Computed values

Ga1 H5 Na2 (C2/c) by DFT-HSE06 → calculated Eg 2.54 eV
MnSnF4 (P-1) by r²SCAN+U → E_form -2.67 eV per atom
RbCO2F (P21/c) by diffusion Monte Carlo on cohesion (with LDA's fixed nodes) → DMC atomization energy per atom 4.89 eV per atom
Ti5Ge3 (P63/mcm) by DFT-r2SCAN → compression modulus 139 GPa
Fe1 Mg2 Nd1 O6 (Pc) by DFT-HSE06 (remark: 4f levels left out) → calculated Eg 2.58 eV
Co1 Pr4 Sn8 (Pmm2), (101) facet by DFT-r2SCAN → γ_surf 0.89 J m⁻²
DyMgSn (I4/mmm) by r²SCAN+rVV10 → theoretical density 6.75 g cm⁻³, energy relative to competing phases -61 meV per atom, DOS at the Fermi level 0.33 per eV per atom
Ca2 Ga7 Ge1 (P4mm) by DFT-r2SCAN → E_form -0.38 eV per atom
K2NaOBr (P4/mmm) by DFT-r2SCAN → theoretical density 2.62 g cm⁻³, energy relative to competing phases 36 meV per atom, cohesion energy 2.91 eV per atom
Al2 Fe3 Ga1 (P4/mmm) by DFT-r2SCAN → V/N 12.8 Å³ per atom
θ-dinickel silicide by PBEsol+DMFT at 600 K with a fixed double counting, paramagnetic → band gap of the paramagnetic state from DMFT 0.0 eV, DFT+DMFT mass enhancement factor 1.31, Sommerfeld constant per formula unit calculated within DMFT 5.0 mJ/(mol K²), largest DMFT instantaneous local moment m_inst along the spin quantisation axis 0.99 Bohr magnetons, largest screened local moment along one axis from paramagnetic DMFT 0.07 Bohr magnetons [measured: Ni2Si (Pnma): band gap 0 eV (metallic, no gap)]
Ag1 Al1 S4 Zn2 (I-4) by DFT-r2SCAN → net spin moment 0.00 μ_B/atom
Fe1 Mo4 O15 Sr5 (C2/m), (001) facet by DFT-r2SCAN → γ_surf 1.18 J m⁻²
Ti6Fe7Al16 (Fm-3m) by DFT-r2SCAN → compression modulus 122 GPa
O10 Sc2 Se3 (P2_1/c) by r²SCAN+rVV10 → theoretical density 3.74 g cm⁻³, energy relative to competing phases -19 meV per atom, cohesion energy 4.89 eV per atom
Ir1 O1 Ti3 (Cmcm), (131) facet by DFT-r2SCAN → γ_surf 2.06 J m⁻²